Calculated properties

## RuPt2 (space group I4/mmm), (001) surface, 17.5 Å film
HISS results
remark: doubtful: it includes the strain energy of another functional's geometry
surface energy: 2.0 J/m2

## TaRu5 (space group P-62m), (10-10) surface, 4.1 Å film
DFT (PBEsol) results
surface energy: 3.3 J/m2